First-principles data

| Formula | Space group | System | Theory | Defect formation energy [eV] |
|---|---|---|---|---|
| MoB2O4 | I-42d | neutral molybdenum-site vacancy, Mo-rich conditions | r²SCAN+U | 2.04 |